Computed values

r²SCAN+rVV10 gives a bilayer of α-In2Se3-type Ga2Se3 (fourfold side down) on α-In2Se3-type Ga2Se3 (fourfold side up) with its upper layer shifted 1/6 of the cell's long diagonal from AcBbA AcCbA stacking (sites lettered from the bottom, anions in capitals, AcBbA BaAcB is at 1/3) (remark: not checked against measurements) an energy relative to AcBbA BaAcB stacking of 38.61 meV per unit cell and a spacing of the atomic planes bounding the van der Waals gap of 3.571 angstrom.
r²SCAN+rVV10 gives a bilayer of α-In2Se3-type In2S3 (fourfold side down) on α-In2Se3-type In2S3 (fourfold side up) with its upper layer shifted 5/6 of the cell's long diagonal from AcBbA AcCbA stacking (sites lettered from the bottom, anions in capitals, AcBbA BaAcB is at 1/3) (remark: not checked against measurements; a layer's own planes slip at some shifts, so it may keep its form only by symmetry) an energy relative to AcBbA BaAcB stacking of 55.23 meV per unit cell and a spacing of the atomic planes bounding the van der Waals gap of 3.357 angstrom.
DFT (LDA) gives a bilayer of α-In2Se3-type Ga2S3 (fourfold side down) on α-In2Se3-type Ga2S3 (fourfold side up) midway between AcBbA BaAcB and AcBbA CbBaC stacking (stacking notation starts at the bottom, capitals mark anions) (remark: not checked against measurements) an energy relative to AcBbA BaAcB stacking of 13.71 meV per unit cell and a spacing of the atomic planes bounding the van der Waals gap of 3.161 angstrom.